First-principles data

formula & symmetry & system & theory & result \\
\hline
SnGe2N4 & Imma & +1.5% biaxial strain in the (010) plane, other dimensions held & r²SCAN & ΔE vs. the undeformed cell 8.372 meV atom⁻¹; average in-plane normal stress (+ tensile, − compressive) 7.860 GPa \\
half-Heusler YPdSb & F-43m & -2.4% biaxial strain in the (001) plane & r²SCAN & ΔE vs. the undeformed cell 14.64 meV atom⁻¹; average in-plane normal stress (+ tensile, − compressive) -4.228 GPa \\
rubidium lead thallium bromide (RbPbTlBr$_{6}$) & P312 & +1.5% isotropic strain within the (11$\bar{2}$0) plane & r²SCAN & ΔE vs. the undeformed cell 0.532 meV atom⁻¹; average in-plane normal stress (+ tensile, − compressive) 0.142 GPa \\
TlLi$_{2}$PO$_{4}$ & I$\bar{4}$2m & -0.5% [100] uniaxial strain & r²SCAN & ΔE vs. the undeformed cell 0.039 meV atom⁻¹; σ$_{uniaxial}$ (tensile > 0) -0.203 GPa \\
indium gallium sulfide (InGaS$_{2}$) & P2$_{1}$/m & +0.8% isotropic strain within the (010) plane & r²SCAN & ΔE vs. the undeformed cell 0.420 meV atom⁻¹; average in-plane normal stress (+ tensile, − compressive) 0.293 GPa \\
Zn$_{5}$STe$_{4}$ & R3m & shear strain of +3.38% between the [11$\bar{2}$0] and [0001] directions & LDA & ΔE vs. the undeformed cell 2.169 meV atom⁻¹; τ 0.804 GPa \\
wurtzite CdS & P63mc & +1% uniaxial strain along [0001] & r2SCAN+D3(BJ)-ATM & ΔE vs. the undeformed cell 0.499 meV atom⁻¹; σ$_{uniaxial}$ (tensile > 0) 0.643 GPa \\
moganite (SiO$_{2}$) & C2/c & ε$_{biax}$ = +1.5% in the (010) plane, all other strains zero & PBEsol & ΔE vs. the undeformed cell 1.351 meV atom⁻¹; average in-plane normal stress (+ tensile, − compressive) 1.120 GPa \\
magnesium cadmium telluride (MgCdTe$_{2}$) & P$\bar{4}$m2 & ε$_{biax}$ = +2.4% in the (001) plane, all other strains zero & LAK & ΔE vs. the undeformed cell 9.682 meV atom⁻¹; average in-plane normal stress (+ tensile, − compressive) 1.747 GPa \\
kesterite SnZnCu$_{2}$Se$_{4}$ & - & -0.5% isotropic strain within the (100) plane & r²SCAN & ΔE vs. the undeformed cell 0.267 meV atom⁻¹; average in-plane normal stress (+ tensile, − compressive) -0.373 GPa \\
manganese titanium fluoride (MnTiF$_{6}$) & Fm$\bar{3}$m & +2% [111] uniaxial strain & MACE-MPA-0 (machine-learned potential) & ΔE vs. the undeformed cell 0.760 meV atom⁻¹; σ$_{uniaxial}$ (tensile > 0) 0.758 GPa \\
TiHfSi$_{2}$S$_{8}$ & I$\bar{4}$m2 & -1.5% [100] uniaxial strain & PBEsol & ΔE vs. the undeformed cell 1.992 meV atom⁻¹; σ$_{uniaxial}$ (tensile > 0) -2.208 GPa \\
t-Se & - & [0001] axis strained by +3%, remaining dimensions unchanged & r2SCAN+D3(BJ) & ΔE vs. the undeformed cell 6.691 meV atom⁻¹; σ$_{uniaxial}$ (tensile > 0) 2.613 GPa \\
potassium zinc antimonide (K$_{4}$ZnSb$_{2}$) & R$\bar{3}$m & -2% isotropic strain within the (10$\bar{1}$0) plane & PBEsol & ΔE vs. the undeformed cell 3.455 meV atom⁻¹; average in-plane normal stress (+ tensile, − compressive) -0.644 GPa \\
cubic CaZrF6 & Fm-3m & +2.4% biaxial strain in the (001) plane, other dimensions held & rMS-RPBEl & ΔE vs. the undeformed cell 7.960 meV atom⁻¹; average in-plane normal stress (+ tensile, − compressive) 2.781 GPa \\
Ga$_{5}$In$_{3}$Se$_{5}$S$_{3}$ & P3m1 & +1.5% isotropic strain within the (0001) plane & MACE-MPA-0+D3(BJ) (machine-learned potential) & ΔE vs. the undeformed cell 3.662 meV atom⁻¹; average in-plane normal stress (+ tensile, − compressive) 1.508 GPa \\
MgO2 & Pa-3 & -2% biaxial strain in the (001) plane & r²SCAN & ΔE vs. the undeformed cell 8.134 meV atom⁻¹; average in-plane normal stress (+ tensile, − compressive) -6.732 GPa \\
aluminum indium nitride (AlInN$_{2}$) & P$\bar{4}$m2 & +3% [100] uniaxial strain & PET-OMat-S (machine-learned potential) & ΔE vs. the undeformed cell 7.772 meV atom⁻¹; σ$_{uniaxial}$ (tensile > 0) 6.228 GPa \\
RbMg4P2As & P4/mmm & +3.6% uniaxial strain along [100], other dimensions held & PET-OMat-S+D3(BJ) (machine-learned potential) & ΔE vs. the undeformed cell 8.413 meV atom⁻¹; σ$_{uniaxial}$ (tensile > 0) 3.062 GPa \\
C54 Al$_{2}$Ru & - & ε$_{biax}$ = +1% in the (100) plane, all other strains zero & MACE-MPA-0 (machine-learned potential) & ΔE vs. the undeformed cell 3.693 meV atom⁻¹; average in-plane normal stress (+ tensile, − compressive) 4.133 GPa \\
intermetallic Pt$_{5}$Pd & Cmmm & shear strain of +3% between the [001] and [100] directions & EAM (force field) & ΔE vs. the undeformed cell 3.388 meV atom⁻¹; τ 2.402 GPa \\
ottemannite (Sn$_{2}$S$_{3}$) & - & +1% [010] uniaxial strain & PBEsol & ΔE vs. the undeformed cell 0.504 meV atom⁻¹; σ$_{uniaxial}$ (tensile > 0) 0.704 GPa \\
MgSiO$_{3}$ ilmenite & - & shear strain of +4.5% between the [11$\bar{2}$0] and [0001] directions & r2SCAN+D3(BJ) & ΔE vs. the undeformed cell 6.315 meV atom⁻¹; τ 5.183 GPa \\
niobium arsenide (NbAs) & I4$_{1}$md & -2% isotropic strain within the (110) plane & PBEsol & ΔE vs. the undeformed cell 19.03 meV atom⁻¹; average in-plane normal stress (+ tensile, − compressive) -9.098 GPa \\
α-rhombohedral B & - & +1.5% [11$\bar{2}$0] uniaxial strain & PET-OMAD-S (machine-learned potential) & ΔE vs. the undeformed cell 2.169 meV atom⁻¹; σ$_{uniaxial}$ (tensile > 0) 6.482 GPa \\
copper indium telluride (CuInTe$_{2}$) & I$\bar{4}$2d & -1% isotropic strain within the (110) plane & PBEsol+D3 & ΔE vs. the undeformed cell 1.772 meV atom⁻¹; average in-plane normal stress (+ tensile, − compressive) -0.946 GPa \\
Cd$_{2}$Hg$_{2}$Se$_{3}$Te & Pm & +1.5% isotropic strain within the (100) plane & LDA & ΔE vs. the undeformed cell 3.470 meV atom⁻¹; average in-plane normal stress (+ tensile, − compressive) 1.252 GPa \\
intermetallic Ta$_{2}$Co & I4/mcm & +1% isotropic strain within the (110) plane & r2SCAN+SOC & ΔE vs. the undeformed cell 3.023 meV atom⁻¹; average in-plane normal stress (+ tensile, − compressive) 2.959 GPa \\
CdI2-type SiS$_{2}$ & - & +1% [11$\bar{2}$0] uniaxial strain & PET-OMAD-S+D3(BJ) (machine-learned potential) & ΔE vs. the undeformed cell 0.989 meV atom⁻¹; σ$_{uniaxial}$ (tensile > 0) 1.900 GPa \\
graphite (C) & P63/mmc & +2% uniaxial strain along [1-100], other dimensions held & LDA & ΔE vs. the undeformed cell 11.46 meV atom⁻¹; σ$_{uniaxial}$ (tensile > 0) 20.98 GPa \\
4H-Ge & P6$_{3}$/mmc & [11$\bar{2}$0] axis strained by -2.4%, remaining dimensions unchanged & r²SCAN & ΔE vs. the undeformed cell 6.577 meV atom⁻¹; σ$_{uniaxial}$ (tensile > 0) -3.950 GPa \\
AlAgSiS$_{4}$ & I$\bar{4}$ & -0.5% isotropic strain within the (001) plane & MACE-MPA-0 (machine-learned potential) & ΔE vs. the undeformed cell 0.145 meV atom⁻¹; average in-plane normal stress (+ tensile, − compressive) -0.203 GPa \\